First-principles data

When a (100)-oriented surface of CoFeAs₂ (Pmn2₁, orthorhombic) (8.5 Å film) is calculated with DFT (PBE) (remark: doubtful: it includes the strain energy of another functional's geometry), the surface energy is 1.96 J/m2.
When a (100)-oriented surface of ordered Sc₀.₆Al₀.₄N (C2/m, monoclinic) (17.6 Å film) is calculated with DFT (PBEsol), the surface energy is 3.08 J/m2.
We ran HSE06@PBE on a (100)-oriented surface of ordered Ga₀.₅Al₀.₅As (Pmn2₁, orthorhombic) (12.2 Å film) and found that its ionization energy is 5.52 eV.
When a film with its surfaces parallel to the (100) planes of Ag₂Y₃ (about 8 Å thick, with Cu for the outermost Ag) is calculated with DFT (PBE), the density of states within about 0.2 eV of the Fermi level is 1.398 states/eV per atom.
When a neutral Ti vacancy (next to 3 C and 3 N) in Ti2CN (P-1) (32-atom cell) is calculated with DFT (r2SCAN), the density of states within about 0.4 eV of the Fermi level is 0.210 states/eV per atom.
When the (11-20) surface of L11 PtPd (R-3m) (8.2 Å film) is calculated with revPBE, the density of states within about 0.2 eV of the Fermi level is 1.887 states/eV per atom.
We ran DFT (PBEsol) on P substituting for C (P_C) (site 2 of 2) in Ge₅C₃ (Pmm2, orthorhombic) (16.7% P) and found that its density of states within about 0.4 eV of the Fermi level is 0.164 states/eV per atom.
When Si substituting for Ga (Si_Ga) in GaSc₂N₃ (P3̄m1, trigonal) (1 in 4) is calculated with DFT (r2SCAN) (remark: doubtful: it includes the strain energy of another functional's geometry), the substitution energy is -0.02 eV.
When W substituting for Ti (W_Ti) in ordered Hf₀.₇₅Ti₀.₂₅C (Pmmm, orthorhombic) (1 in 4) is calculated with DFT (PBEsol), the lattice constant a is 3.208 Å, the lattice constant b is 4.542 Å, the lattice constant c is 6.417 Å, the mean distance from the doped site to its 6 nearest neighbours is 2.217 Å and the change in volume per atom is -0.247 %.
We ran DFT (PBE) on a neutral S vacancy (next to 6 Mg) in Mg3ZnS4 (Pm-3m) (32-atom cell, from the pure elements) and found that its defect formation energy is 3.61 eV.
We ran DFT (PBE) on a (010)-oriented surface of NiPdSi₂ (Pmc2₁, orthorhombic) (5.9 Å film) and found that its mean distance to the nearest neighbour is 2.352 Å, its distance between the film's outermost nuclei is 4.796 Å and its shortest distance between two atoms is 2.319 Å.
We ran rVV10 on a neutral vacancy on the Se sublattice (V_Se) (next to 1 Mo and 2 W) in ordered W₀.₅Mo₀.₅Se₂ (Pmma, orthorhombic) (24-atom cell, from the pure elements) and found that its defect formation energy is 2.92 eV.
When the (010) surface of TaNbAl6 (C2/m) (5.8 Å film) is calculated with DFT (r2SCAN), the density of states within about 0.2 eV of the Fermi level is 0.577 states/eV per atom.
We ran DFT (PBE) on Sn₂SiGeS₈ (C2, monoclinic) and found that its volume is 26.9 Å³/atom.
When a 2D sheet of BN (P6̄m2, hexagonal) (1 layer) is calculated with non-SCC DFTB+LJ (tight binding) (remark: doubtful: it includes the strain energy of another functional's geometry), the cleavage energy is 0.54 J/m2.
When Ga substituting for Ag (Ga_Ag) in AgCa (Cmcm, orthorhombic) (1 in 12) is calculated with SevenNet-0 (machine-learned potential), the substitution energy is -0.13 eV.